Simulation summary

formula & space group & case & theory & remark & ionization potential (IP) [eV] \\
\hline
sapphire (alumina) & - & (0001) surface, 4.4 Å thick film & r2SCAN+D4 & - & 5.84 \\
trigonal In$_{2}$SeS & P-3m1, no. 164 & sheet, 1-layer slab & PBE & doubtful & 6.42 \\